| Compound | Space group | System | Functional | Remark | Result | measured |
|---|---|---|---|---|---|---|
| Y2In3Al3N8 | P-4, tetragonal | neutral In vacancy defect (site 1 of 2), 32-atom cell | r²SCAN | - | mean radial displacement of the defect's first coordination shell (positive outward) 0.501 angstrom; largest host-atom relaxation distance 0.802 angstrom | - |
| FrAt (1 1 0) surface | Pm-3m, cubic | 16.5 Å film | LAK | - | electron affinity χ 2.2 eV | - |
| Rb2Se5 | C2/m | - | PET-OMat-S+D3(BJ) (machine-learned potential) | without LO-TO splitting | highest-frequency Γ mode without LO–TO splitting 238 cm⁻¹ | - |
| B2Si2Ge2AsP | P-4, tetragonal | - | WC | doubtful: it includes the strain energy of another functional's geometry | mixing enthalpy with respect to P-4 BSiGeAs and P-4 BSiGeP 4.576 meV atom⁻¹ | - |
| Ba2NiF6 (0001) surface | P-3m1, trigonal | 9.0 Å film | r2SCAN+rVV10 | - | net magnetic moment μ 0.2 Bohr magnetons per atom | - |
| BaCuAs | P63/mmc, hexagonal | neutral As-on-Cu antisite defect, 24-atom cell, from the pure elements | r²SCAN | - | defect formation enthalpy ΔH_f 0.0 eV | - |
| Ca2MnI6 | R-3, rhombohedral | 2D sheet, 1 layer | HSE | - | computed E_gap 4.3 eV | - |
| NbRh | P2/m | (001) surface, 18.0 Å film | HSE | - | computed E_gap 0.0 eV | bulk NbRh (phase not stated): band gap 0 eV (a metal, no gap) |
| Ta5Mo3 (1 1 0) surface | P4/mmm, tetragonal | 6.8 Å film | MACE-MPA-0 (machine-learned potential) | - | surface energy per unit area 2.7 J m-2 | - |
| Nb8Fe (0 0 1) surface | Fmmm, orthorhombic | 6.8 Å film | PBEsol+SOC | - | work function Φ 4.7 eV | - |
| SnBiSe | P3m1, trigonal | neutral Bi vacancy defect (next to 3 Bi and 3 Se), 24-atom cell, from the pure elements | optB88-vdW | doubtful: it includes the strain energy of another functional's geometry | defect formation enthalpy ΔH_f 1.2 eV | - |
| Cu3Nb2O8 | P-1, triclinic | Nb-site Ce, 1 in 4 | GGA-PBEsol | not the ground state | electronic density of states near the Fermi level (within about 0.4 eV) 0.320 states/eV per atom; maximum local spin moment 0.522 μ_B | - |